According to r2SCAN, HfTiGe2Sb2 in P4mm has a N(EF) including spin-orbit coupling of 0.37 per eV per atom. At the r2SCAN with spin–orbit coupling level, Sr₆N₂Po₃ in No. 139 shows a valence-band spin splitting of 0.00 meV, a linear-in-k valence-band spin-splitting parameter of 0.00 eV Å, a conduction band spin-splitting energy of 0.00 meV and a spin-splitting coefficient αCB of 0.00 eV Å. According to r2SCAN, YScO3 in Pnma has a ΔE(VB1–VB2) of 0.07 eV. According to r2SCAN, Gd₃ScO in No. 221 has a computed band gap Eg of 0.00 eV.